Computed values

K2AgBr7 [I4/mmm]
functional: r2SCAN
heat of formation: -1.0 eV per atom

GeSiO4 [Cmmm]
functional: SCAN
heat of formation: -2.4 eV per atom